Simulation summary

Compound; Space group; Functional; Remark; Result; expt.
yttrium zirconate; Fd-3m; SevenNet-0+D3(BJ) (machine-learned potential); -; formation energy -3.51 eV/atom; Y2Zr2O7 (Fm-3m): formation enthalpy -3.8838 eV/atom (298 K)
Ge4 Pb2 Si1 Ta1; P-42m; PBEsol; doubtful; density of states within about 0.4 eV of the Fermi level 0.467 states/eV per atom; -